First-principles data

CO(ads) → C(ads) + O(ads) on Mo(321)
functional: harmonic transition-state theory on rev-vdW-DF2
remark: this method missed its lab check on barriers
log10 of the forward rate constant in s⁻¹ (200 °C): 7.0
log10 of the forward rate constant in s⁻¹ (300 °C): 7.9
log10 of the forward rate constant in s⁻¹ (400 °C): 8.6
log10 of the backward rate constant in s⁻¹ (300 °C, per site at unit coverages): -3.4
log10 of the reaction probability per collision from the gas (300 °C): 0.0

bare Ir(111), Cl atom (bonded to 3 Ir of the surface) of reacted Si2Cl6 (split into Cl2Si (on Ir), Cl3Si (on Ir) and Cl (on Ir)), coverage 0.98 per nm²
functional: r²SCAN+rVV10
remark: other products may be lower
shortest bond length Cl-Ir (to the surface): 2.45 Å
longest bond length Cl-Ir (to the surface): 2.53 Å
height above the adsorbate-free surface's top heavy atom: 1.9 Å

Ta (Im-3m), in uniaxial strain normal to (111), lateral lattice held
functional: r2SCAN
strain energy (at 1.2% tensile strain): 2.4 meV/atom
strain energy (at 3% tensile strain): 14.6 meV/atom
strain energy (at 6% tensile strain): 55.7 meV/atom
strain energy (at 9% tensile strain): 117.5 meV/atom
strain energy (at 12% tensile strain): 193.8 meV/atom
strain energy (at 15% tensile strain): 278.6 meV/atom

gas-phase reaction SnMe3(vinyl) → SnHMe3 + C2H2
functional: ωB97M(2)//PBE0-D3(BJ)
remark: not checked against measurements
reaction enthalpy at 298 K: 155.4 kJ/mol

an O vacancy with added H near the interface of amorphous HfO2 on amorphous InGa3Zn2O8, 1.4 Å into the amorphous InGa3Zn2O8 from interface 1
functional: HISS
remark: one site in one model; includes a wider rearrangement of the stack; the passivant doesn't stay bonded at the defect; not checked against measurements
binding energy (positive if bound) relative to a free H atom (charge +1 before and after): 3.49 eV
binding energy (positive if bound) relative to a free H atom (Fermi level at the CBM of amorphous InGa3Zn2O8): 2.12 eV

non-crystalline In-Zn oxide of metal composition In:Zn = 1:1, Zn atom (bonded to 4 O; 3.72 Å from the defect) at interstitial H (charge -1; as a hydroxyl; nearest metals In at 2.7 Å, In at 2.7 Å, In at 2.9 Å, In at 3.1 Å and Zn at 3.1 Å)
functional: LAK on r²SCAN geometries
remark: such values missed their lab check; a learned potential made the glass; it may ionize in a larger cell; metals trap two of the electrons, and in HSE06 such forms are almost never as stable as charge +1; includes a lasting rearrangement of the glass
quadrupole coupling C_Q of ⁶⁷Zn: 19.5 MHz

OH-terminated amorphous SiO2 (4.1 OH nm⁻²), band of the Si-I stretch of I bonded to Si (mixed with the skeletal bend at SiH2 bonded to I and O; one mode per cell) at the reacting site after the step O-H* + SiH2I2 → O-SiH2I* + HI, 1.5 nm² cell
functional: PBEsol
remark: not checked against measurements; one small patch, and a learned potential made the glass; the product may have lower forms; less sure, as it couples to atoms that were held
infrared intensity (per cell, field normal to the surface): 0.5 km/mol

aqueous reaction H2O + H16OSi10 (SMILES O[SiH]1[SiH]2[SiH2][SiH]3[SiH2][SiH]([SiH2]2)[SiH2][SiH]1[SiH2]3) → H16O2Si10 (SMILES O[Si]1(O)[SiH]2[SiH2][SiH]3[SiH2][SiH]([SiH2]2)[SiH2][SiH]1[SiH2]3) + H2, undissociated molecules at 1 mol/L in pure water, no explicit solvent
functional: DLPNO-CCSD(T)/CBS//B3LYP-D4 plus ωB97M-V/SMD solvation
remark: checked against only a few measurements
Gibbs energy of reaction at 25 °C: -71.5 kJ/mol

gas-phase dissociative ionization e⁻ + CF3CF=CHF → CF3CFCH⁺ (rearranged) + F + 2 e⁻, parent molecule: (Z)-1,2,3,3,3-pentafluoropropene
functional: PBE0-D3(BJ)//ωB97X-D3(BJ)
thermochemical threshold energy at 0 K: 12.85 eV

zinc blende Al0.83Sc0.17N with Lu on 16.7% of the cation sites, stress-free, one quasi-random Al32Sc8Lu8N48 cell
functional: HSE06 on r²SCAN+rVV10 geometries
remark: not checked against measurements
highest filled level relative to the wurtzite phase's (aligned at the anions): -0.03 eV
lowest empty level relative to the wurtzite phase's (aligned at the anions): -0.66 eV

InGaZnO4 in the amorphous phase, O atom (bonded to 2 In, 1 Ga and 1 Zn; 2.96 Å from the defect) at interstitial H (charge -1; as a hydroxyl; nearest metals Ga at 2.4 Å, Ga at 2.5 Å, Zn at 2.8 Å, Ga at 2.9 Å and Ga at 3.1 Å)
functional: LAK on r²SCAN geometries
remark: such values missed their lab check; a learned potential made the glass; metals trap two of the electrons, and in HSE06 such forms are almost never as stable as charge +1
quadrupole coupling C_Q of ¹⁷O: -3.16 MHz

NH2/OH/NH-terminated amorphous Si2N2O (1.7, 3.4 and 3.4 groups/nm², respectively), reaction N-H* + HfCp(NMe2)3 → N-Hf(C5H5)(NMe2)2* + HNMe2 (HfCp(NMe2)3 = (cyclopentadienyl)tris(dimethylamido)hafnium), 1.18 nm² cell
functional: r²SCAN+rVV10
remark: not checked against measurements; its edge-sharing tetrahedra may be unusually reactive; one patch of a glass that a learned potential made; the slab has a lower form
reaction energy (from the separated reactants to the adsorbed products): -1.10 eV
reaction energy (from the separated reactants to the separated products): -0.88 eV
desorption energy of the gaseous product: 0.23 eV

lanthanum-doped wurtzite Al0.75Sc0.25N (12.5% of cation sites), stress-free, one quasi-random Al30Sc12La6N48 cell
functional: r²SCAN+rVV10
remark: not checked against measurements
lattice constant a: 3.333 Å
lattice constant c: 5.130 Å

amorphous indium gallium oxide (1:5 In:Ga) with one O replaced by N, at an O site originally bonded to Ga at 1.84 Å, Ga at 1.90 Å, Ga at 1.98 Å, Fermi level at the conduction band minimum, against ½N2 and ½O2
functional: DD-PBE0
remark: a learned potential made the glass; not checked against measurements, and a related check on crystals missed; one site in one model; includes a lasting rearrangement of the glass
formation energy (charge -1): 2.98 eV

monolayer WS2, etch step Cl2(g) → Cl (held as an anion, near the surface but with no covalent bond to it) + Cl (on 1 S) (Cl2 breaking its Cl-Cl bond), 1.39 nm² cell
functional: RPBE//r²SCAN+rVV10
remark: not checked against measurements
activation barrier (from the adsorbed state): 1.76 eV
transition-state energy (relative to the separated reactants): 1.80 eV
reverse barrier: 0.01 eV
overall barrier (largest rise from any state to a later one): 1.80 eV

pristine (100) facet of Cu, ordered monolayer of the thiol C18H38S (R-SH → RS* + ½ H2, R = octadecyl), 5.26 molecules per nm², 2 per cell
functional: optB88-vdW on rev-vdW-DF2 geometries
remark: this kind of calculation missed its lab check; without the metal adatoms that real thiolates bind; such changes were mostly too negative; noisy by about 0.05 eV
change in work function on coating: -1.80 eV